HSE06+D3 predicts that PbH3Br (Cmc21) (external pressure of 5 GPa) has a conduction-band effective mass of 0.28 m0. PBEsol gives SrAu2GeS2Se2 (P21212) a conduction-band effective mass of 0.55 m0. PBEsol gives Mg2MoO5 (C2) (remark: doubtful) a conduction-band effective mass of 2.76 m0. N12 predicts that CuCd2InS4 (Cm) (remark: doubtful: the gap is so narrow that the bands may be inverted) has a conduction-band effective mass of 0.10 m0. MS1 gives Sr3Bi2 (tristrontium dibismuthide) (R-3c) a conduction-band effective mass of 0.13 m0. PBEsol gives Ca2AlCrF10 (P-1) (remark: doubtful) a conduction-band effective mass of 6.65 m0. HSE06+D3 gives XeF2 (xenon difluoride) (I4/mmm) ([001] axis strained uniaxially by +1.5%) a conduction-band effective mass of 1.55 m0. vdW-DF-C09 predicts that chalcopyrite silver gallium sulfide (I-42d) has a conduction-band effective mass of 0.14 m0.